formula & symmetry & theory & result \\
\hline
trigonal Au2Cd3 & P-3m1 & optB88-vdW & lowest ω_opt(Γ) (< 0 if imaginary) 62.23 cm⁻¹ \\
monoclinic PbSe5Sn4 & C2/m & DFT-PBEsol & lowest ω_opt(Γ) (< 0 if imaginary) 29.55 cm⁻¹ \\
tetragonal GePd5Y & P4/mmm & DFT-PBEsol & lowest ω_opt(Γ) (< 0 if imaginary) 99.27 cm⁻¹; phonon resistivity ρph perpendicular to c at T = 300 K 5.913 μΩ cm; phonon-limited electrical resistivity ρc at 300 K 6.680 μΩ cm; e-ph coupling constant 0.075; electronic mean free path ℓ at 300 K 46.26 nm \\
In3GaAs3Sb & R3m & DFT-r2SCAN & lowest ω_opt(Γ) (< 0 if imaginary) 35.45 cm⁻¹; mean κ_lat (T = 300 K) 18.61 W m-1 K-1; phonon thermal conductivity perpendicular to the c-axis at 300 K 19.48 W m-1 K-1; phonon thermal conductivity along the c-axis at 300 K 16.87 W m-1 K-1; average lattice thermal conductivity of the isotopically pure crystal at 300 K 18.70 W m-1 K-1 \\